HISS predicts that an ordered Rb₀.₅K₀.₅C(010) slab in Pnma (5.7 Å thin film) has an electron affinity (EA) of 0.6 eV.
vdW-DF2 gives the (110) surface of CaPSe3 in P21/c (9.0 Å film) an electron affinity (EA) of 5.0 eV.
DFT (PBEsol) predicts that a ThPo₂Br₂(001) slab in C2/m (6.7 Å thin film) has an electron affinity (EA) of 4.3 eV.
r²SCAN+D3(BJ)-ATM predicts that the (010) surface of La5PAs4 in Immm (6.1 Å film) has an electron affinity (EA) of 3.4 eV.
hybrid DFT (HSE06) predicts that a Rb₂HgGeSe₄(100) slab in I4̄ (15.5 Å thin film) has an electron affinity (EA) of 3.6 eV.
HISS gives a sheet of W₃MoS₄Te₄ an electron affinity (EA) of 3.6 eV.
SG4 gives a B-Ta₂O₅(001) slab (10.7 Å thin film) an electron affinity (EA) of 5.1 eV. When Ta2O5 (phase not stated) is measured, the electron affinity is 3.3 eV.
DFT (LDA) predicts that a ZrS₂(100) slab in P2₁/m (19.2 Å thin film) has an electron affinity (EA) of 5.2 eV.
r²SCAN+rVV10 predicts that a sheet of Mo₂SSe₂Te in Cm (4 ML) (remark: doubtful) has an electron affinity (EA) of 4.1 eV.
DFT (r2SCAN) predicts that a NaCuC₂(110) slab in P4/mmm (7.9 Å thin film) has an electron affinity (EA) of 3.8 eV.
DFT (PBEsol) gives the (11-20) surface of SrMg5P4 in P-3m1 (6.3 Å film) an electron affinity (EA) of 3.6 eV.
DFT (r2SCAN) gives the (10-10) surface of RbVBr3 in P63/mmc (12.7 Å film) an electron affinity (EA) of 1.9 eV.
hybrid DFT (HSE06) gives Te_Se (site 2 of 5) in a sheet of ordered W₀.₄Mo₀.₆Se₂ (1 out of 20) (remark: doubtful) an electron affinity (EA) of 3.6 eV.
hybrid DFT (HSE06) gives the (100) surface of Ge in P42/mnm (11.2 Å film, hydrogen-capped) an electron affinity (EA) of 3.2 eV.
r²SCAN+D3(BJ) predicts that an InP(001) slab in P4₂/mnm (6.2 Å thin film) has an electron affinity (EA) of 4.5 eV. When InP (F-43m) is measured, the electron affinity is 4.48 eV.
vdW-DF3-opt2 predicts that a Zn₆S₅Te(100) slab in C2 (5.8 Å thin film) has an electron affinity (EA) of 4.0 eV.